Calculated properties

- Cr₃C (Immm): r²SCAN lowest optical-branch frequency at the BZ center (negative for an imaginary mode) 184.5 cm^-1
- K₃Ta₂AsO₉ (P3̄m1): r2SCAN+D3(BJ)-ATM lowest optical-branch frequency at the BZ center (negative for an imaginary mode) 164.2 cm^-1, average ε∞ 4.657, n_avg (long-wavelength limit, mean over directions) 2.158, birefringence n∥ − n⊥ relative to the optic axis -0.004
- AgCuAl2S4 (I-42m): PBEsol lowest optical-branch frequency at the BZ center (negative for an imaginary mode) 68.78 cm^-1
- SnSiGe₂ (Pmm2): r²SCAN lowest optical-branch frequency at the BZ center (negative for an imaginary mode) 76.04 cm^-1, average κL at room temperature 44.49 W/(m K), Tr(κL)/3 at room temperature with zero isotopic mass variance 49.66 W/(m K)
- In2Sb2S3Se3 (R3m), -2% biaxial strain in the (0001) plane: rVV10 lowest optical-branch frequency at the BZ center (negative for an imaginary mode) 19.65 cm^-1
- NaK2OCl (P4/mbm): SevenNet-l3i5 (machine-learned potential) lowest optical-branch frequency at the BZ center (negative for an imaginary mode) 24.65 cm^-1
- LiPbN (P6₃mc): PBEsol lowest optical-branch frequency at the BZ center (negative for an imaginary mode) 11.29 cm^-1
- CdAs₂PbO₆ (R3): r²SCAN lowest optical-branch frequency at the BZ center (negative for an imaginary mode) 58.12 cm^-1, average ε∞ 4.188, n_avg (long-wavelength limit, mean over directions) 2.046
- LiPd₂Au₉ (P3̄m1): r²SCAN lowest optical-branch frequency at the BZ center (negative for an imaginary mode) 45.65 cm^-1
- Ti₅Cu (Cmmm): PBEsol lowest optical-branch frequency at the BZ center (negative for an imaginary mode) -65.91 cm^-1
- CdPb₅Se₆ (C2/m): r²SCAN lowest optical-branch frequency at the BZ center (negative for an imaginary mode) 29.29 cm^-1
- Mg₃ScAg₄ (P4/mmm): HSE06 lowest optical-branch frequency at the BZ center (negative for an imaginary mode) 49.40 cm^-1
- Ba₅In (P4/mmm): HSE12 lowest optical-branch frequency at the BZ center (negative for an imaginary mode) 21.53 cm^-1
- TiNbNi (Ima2): PBEsol lowest optical-branch frequency at the BZ center (negative for an imaginary mode) 136.5 cm^-1, λep 0.564, conduction-electron mean free path at room temperature 2.069 nm
- Zr₃Mn₂Pd (P4/mmm): PBEsol lowest optical-branch frequency at the BZ center (negative for an imaginary mode) 59.10 cm^-1
- LiTi₂As₃ (P4̄m2): PET-OMat-S (machine-learned potential) lowest optical-branch frequency at the BZ center (negative for an imaginary mode) 78.71 cm^-1